At the r²SCAN level, Ru substituting for Al in AgAlTe2 [I-42d] (1 in 10) shows a net spin magnetisation per cell of 1 μ_B and a largest on-site spin moment of 0.807 μ_B.

At the GGA-PBEsol level, the (100) surface of VCoNi2Si5 [Imm2] (5.7 Å film) shows a work function of 4.84 eV.